Q: What does transition-state theory on ωB97M-V//r2SCAN+rVV10 give for HfCl4 adsorbed on a full inhibitor layer of pivalic acid (bound by tBuCOOH + OH* → C5H9O2* + H2O; 2.8 per nm²) on amorphous SiO2 with 4.1 OH per nm² (1.45 nm² cell) (remark: not checked against measurements; one patch of a glass that a learned potential made; the slab has a lower form; with estimated vibrations)?
A: The Arrhenius activation energy of molecular desorption (250 °C) is 1.33 eV, the log10 of the rate constant of molecular desorption in s⁻¹ (150 °C) is 1.9, the log10 of the rate constant of molecular desorption in s⁻¹ (250 °C) is 5.0 and the log10 of the rate constant of molecular desorption in s⁻¹ (350 °C) is 7.1.

Q: What does transition-state theory on rev-vdW-DF2//r2SCAN+rVV10 give for 3-hexyne adsorbed on β-phase Si3N4(0001) covered by 6.0 OH and 6.0 NH per nm² (A = 1.50 nm² per cell) (remark: not checked against measurements; the slab has a lower form)?
A: The Arrhenius activation energy of molecular desorption (250 °C) is 0.46 eV, the log10 of the rate constant of molecular desorption in s⁻¹ (150 °C) is 11.4 and the log10 of the rate constant of molecular desorption in s⁻¹ (250 °C) is 12.5.